Computed values

formula  system  functional  remark  defect formation energy E^f[X^q] for q = +1 [eV]  defect formation energy E^f[X^q] for q = -1 [eV]
nitrogen substituting for oxygen in amorphous indium gallium oxide with In:Ga = 1:1  for EF at the conduction band minimum and ½N2 and ½O2 reservoirs, at the oxygen site formerly bound to gallium at 1.84 and 1.86 Å and indium at 2.08 Å  HISS  a learned potential made the glass; not checked against measurements, and a related check on crystals missed; one site in one model  5.71  4.02